When tetragonal ordered Ba2.5Sr0.5LaCd4 in I4/mmm is calculated with HSE06, the calculated band gap is 0.0 eV. We ran HSE06 on tetragonal Na4SeO5 in I4 (cell parameters taken from Na4TeO5) and found that its calculated band gap is 3.3 eV. When monoclinic Ag2Mn3Cu in Pm is calculated with HSE06, the volume is 16 Å³ per atom. We ran r2SCAN on tetragonal NiRhP in P4/nmm and found that its elastic constant C33 is 450.6 GPa, its elastic constant C44 is 85.94 GPa, its Poisson's ratio (Hill average) is 0.334, its longitudinal speed of sound in a polycrystal is 6.301 km/s, its transverse speed of sound in a polycrystal is 3.148 km/s and its elastic Debye temperature is 461.2 K. When cubic RuMn7 in Im-3m is calculated with r2SCAN, the calculated band gap is 0.0 eV. We ran MS-B86bl on rhombohedral BiFe2CaO6 in R3 (treated as non-magnetic) and found that its calculated band gap is 0.0 eV. We ran PBEsol on CoPd7 in I4/mmm and found that its magnetic moment is 0.5 μB per atom. We ran PBEsol on Sc2RuPd in Fm-3m and found that its density of states within about 0.2 eV of the Fermi level is 0.362 states/eV per atom, its mean Fermi velocity is 4.837 10⁵ m/s, its shear modulus (Hill average) is 56.13 GPa, its Young's modulus (Hill average) is 149.1 GPa, its elastic constant C11 is 215.7 GPa and its elastic constant C12 is 109.2 GPa. When triclinic ordered FeSbSe0.75S0.25 in P1 is calculated with r2SCAN, the longest distance from S to its first shell of neighbours is 2.310 Å. We ran r²SCAN+SOC on Nb6AgPd3 in Amm2 and found that its density of states within about 0.2 eV of the Fermi level is 0.725 states/eV per atom. We ran mBEEF on monoclinic SO3 in P21/c and found that its electron effective mass is 0.83 electron masses. We ran HSE06 on Na2CdSiSe4 in I-42m and found that its electron effective mass is 0.21 electron masses. We ran r2SCAN on hexagonal Os2SrO6 in P63/mcm and found that its volume is 14 Å³ per atom. When rhombohedral ordered Cd0.25Hg0.75Se in R3m is calculated with PBEsol, the shear modulus (Hill average) is 14.49 GPa, the Young's modulus (Hill average) is 39.74 GPa, the elastic constant C11 is 76.55 GPa, the elastic constant C12 is 42.05 GPa, the elastic constant C13 is 36.79 GPa and the elastic constant C33 is 80.50 GPa. We ran HSE06 on hexagonal HfPo in P63/mmc and found that its formation energy is -0.1 eV per atom. When NbAg3 in P4/nmm (-1.5% uniaxial strain along [001]) is calculated with r2SCAN, the mean transverse strain is 0.483 %.